Computed values

rock salt GaN with Zn on 33.3% of the cation sites and Ta on 16.7% of the cation sites, stress-free, one quasi-random Ga24Zn16Ta8N48 cell; r2SCAN+rVV10 (remark: this method missed its lab check); total energy relative to the wurtzite structure: 459.3 meV per formula unit
zinc blende GaN with B on 16.7% of the cation sites, stress-free, one quasi-random Ga40B8N48 cell; DFT-PBEsol (remark: not checked against measurements); total energy relative to the wurtzite structure: 9.6 meV per formula unit
layered hexagonal (held flat) ZnO with Mg on 50% of the cation sites, with the dopants filling whole columns along c, stress-free, Zn24Mg24O48 cell; HSE06 on r2SCAN+rVV10 geometries (remark: not checked against measurements); total energy relative to the wurtzite structure: 32.9 meV per formula unit
Zn0.67Mg0.33O constrained to the flat-layered hexagonal structure and containing 4.17% Na on a cation basis plus compensating V_O on 2.08% of the O sublattice, no applied stress, one SQS realization with cell contents Zn30Mg16Na2O47; r2SCAN+rVV10 (remark: not checked against measurements); total energy relative to the wurtzite structure: 24.4 meV per formula unit
h-BN-like Al0.75Sc0.25N with 8.33% La substitution on the cation sublattice, layers constrained to be planar, no applied stress, one SQS realization with cell contents Al32Sc12La4N48; DFT (LDA) (remark: not checked against measurements); total energy relative to the wurtzite structure: 132.8 meV per formula unit
rs-AlN with 16.7 cation% Mg and 16.7 cation% Si, no applied stress, one SQS realization with cell contents Al32Mg8Si8N48; DFT-PBEsol (remark: the same calculation in r2SCAN+rVV10 missed its lab check); total energy relative to the wurtzite structure: 223.3 meV per formula unit
planar-constrained hexagonal h-AlN with 4.17% of the cations replaced by Mg and 4.17% by Hf, no applied stress, one SQS realization with cell contents Al44Mg2Hf2N48; DFT-r2SCAN (remark: not checked against measurements); total energy relative to the wurtzite structure: 191.2 meV per formula unit
rs-GaN with 25 cation% Mg and 25 cation% Zr, no applied stress, one SQS realization with cell contents Ga24Mg12Zr12N48; DFT-PBEsol (remark: the same calculation in r2SCAN+rVV10 missed its lab check); total energy relative to the wurtzite structure: 174.9 meV per formula unit
zinc blende Al0.67Sc0.33N doped with 2.08% Gd on the cation sites, no applied stress, one SQS realization with cell contents Al31Sc16GdN48; HSE06 on r2SCAN+rVV10 geometries (remark: not checked against measurements); total energy relative to the wurtzite structure: 115.0 meV per formula unit
h-BN-like ZnO with 33.3% Be substitution on the cation sublattice, layers constrained to be planar, no applied stress, one SQS realization with cell contents Zn32Be16O48; DFT-r2SCAN (remark: not checked against measurements); total energy relative to the wurtzite structure: 205.1 meV per formula unit
zincblende AlN containing substitutional Mg (8.33 at.%, cation basis) and O (8.33 at.%, anion basis), no applied stress, one SQS realization with cell contents Al44Mg4N44O4; DFT-r2SCAN (remark: not checked against measurements); total energy relative to the wurtzite structure: 43.8 meV per formula unit
layered hexagonal (held flat) AlN with In on 25% of the cation sites, stress-free, one quasi-random Al36In12N48 cell; DFT-PBEsol (remark: not checked against measurements); total energy relative to the wurtzite structure: 300.3 meV per formula unit
h-BN-like Al0.67Sc0.33N with 16.7% La substitution on the cation sublattice, layers constrained to be planar, no applied stress, one SQS realization with cell contents Al24Sc16La8N48; DFT (LDA) (remark: not checked against measurements); total energy relative to the wurtzite structure: 112.3 meV per formula unit
rock salt AlN with Lu on 4.17% of the cation sites, stress-free, one quasi-random Al46Lu2N48 cell; DFT-PBEsol (remark: the same calculation in r2SCAN+rVV10 missed its lab check); total energy relative to the wurtzite structure: 217.9 meV per formula unit
zinc blende AlN doped with 16.7% B on the cation sites, no applied stress, one SQS realization with cell contents Al40B8N48; HSE06 on r2SCAN+rVV10 geometries (remark: not checked against measurements); total energy relative to the wurtzite structure: 44.5 meV per formula unit
layered hexagonal (held flat) Al0.75Sc0.25N with Zn on 18.8% of the cation sites and compensating vacancies on 6.25% of the N sites, stress-free, one quasi-random Al27Sc12Zn9N45 cell; r2SCAN+rVV10 (remark: not checked against measurements); total energy relative to the wurtzite structure: 44.9 meV per formula unit
h-BN-like Al0.83Sc0.17N with 2.08% In substitution on the cation sublattice, layers constrained to be planar, no applied stress, one SQS realization with cell contents Al39Sc8InN48; HSE06 on r2SCAN+rVV10 geometries (remark: not checked against measurements); total energy relative to the wurtzite structure: 155.8 meV per formula unit
layered hexagonal (held flat) AlN with Sr on 4.17% of the cation sites and Sn on 4.17% of the cation sites, stress-free, one quasi-random Al44Sr2Sn2N48 cell; r2SCAN+rVV10 (remark: not checked against measurements); total energy relative to the wurtzite structure: 268.4 meV per formula unit
planar-constrained hexagonal h-GaN with 12.5% of the cations replaced by Zn and 12.5% by Hf, no applied stress, one SQS realization with cell contents Ga36Zn6Hf6N48; DFT-r2SCAN (remark: not checked against measurements); total energy relative to the wurtzite structure: 320.2 meV per formula unit
rock salt AlN with B on 12.5% of the cation sites and Y on 12.5% of the cation sites, stress-free, one quasi-random Al36B6Y6N48 cell; HSE06 on r2SCAN+rVV10 geometries (remark: the same calculation in r2SCAN+rVV10 missed its lab check); total energy relative to the wurtzite structure: 303.6 meV per formula unit
layered hexagonal (held flat) Zn0.67Mg0.33O with Sn on 2.08% of the cation sites and compensating vacancies on 2.08% of the cation sites, stress-free, one quasi-random Zn30Mg16SnO48 cell; DFT-r2SCAN (remark: not checked against measurements); total energy relative to the wurtzite structure: 22.6 meV per formula unit
B1-phase ZnO with Mg occupying 8.33% of cation sites, no applied stress, one SQS realization with cell contents Zn44Mg4O48; DFT-PBEsol (remark: the same calculation in r2SCAN+rVV10 missed its lab check); total energy relative to the wurtzite structure: 187.0 meV per formula unit
rock salt AlN with Sc on 41.7% of the cation sites, stress-free, one quasi-random Al28Sc20N48 cell; DFT-PBEsol (remark: the same calculation in r2SCAN+rVV10 missed its lab check); total energy relative to the wurtzite structure: 7.6 meV per formula unit
h-BN-like GaN with 33.3% Gd substitution on the cation sublattice, layers constrained to be planar, no applied stress, one SQS realization with cell contents Ga32Gd16N48; DFT-r2SCAN (remark: not checked against measurements); total energy relative to the wurtzite structure: 280.5 meV per formula unit
B1-phase GaN with In occupying 8.33% of cation sites, no applied stress, one SQS realization with cell contents Ga44In4N48; DFT-PBEsol (remark: the same calculation in r2SCAN+rVV10 missed its lab check); total energy relative to the wurtzite structure: 831.4 meV per formula unit
zinc blende Al0.67Sc0.33N with compensating vacancies on 2.08% of the cation sites and compensating vacancies on 2.08% of the N sites, stress-free, one quasi-random Al31Sc16N47 cell; DFT-PBEsol (remark: not checked against measurements); total energy relative to the wurtzite structure: 128.3 meV per formula unit
zinc blende Al0.67Sc0.33N doped with 8.33% Gd on the cation sites, no applied stress, one SQS realization with cell contents Al28Sc16Gd4N48; DFT (LDA) (remark: not checked against measurements); total energy relative to the wurtzite structure: 129.0 meV per formula unit
planar-constrained hexagonal h-GaN with 8.33% of the cations replaced by Mg and 8.33% by Zr, no applied stress, one SQS realization with cell contents Ga40Mg4Zr4N48; DFT-r2SCAN (remark: not checked against measurements); total energy relative to the wurtzite structure: 346.1 meV per formula unit
layered hexagonal (held flat) AlN with Zn on 33.3% of the cation sites and Ta on 16.7% of the cation sites, stress-free, one quasi-random Al24Zn16Ta8N48 cell; DFT-r2SCAN (remark: not checked against measurements); total energy relative to the wurtzite structure: 135.7 meV per formula unit
ZnO in the layered hexagonal phase, with the layers constrained to be flat, cell relaxed to zero stress; RPA@r2SCAN on r2SCAN+rVV10 geometries (remark: not checked against measurements); total energy relative to the wurtzite structure: 106.7 meV per formula unit
layered hexagonal (held flat) ZnO with Be on 16.7% of the cation sites, stress-free, one quasi-random Zn40Be8O48 cell; DFT (LDA) (remark: not checked against measurements); total energy relative to the wurtzite structure: 185.4 meV per formula unit
planar-constrained hexagonal h-GaN with 12.5% of the cations replaced by Mg and 12.5% by Zr, no applied stress, one SQS realization with cell contents Ga36Mg6Zr6N48; DFT-r2SCAN (remark: not checked against measurements); total energy relative to the wurtzite structure: 283.1 meV per formula unit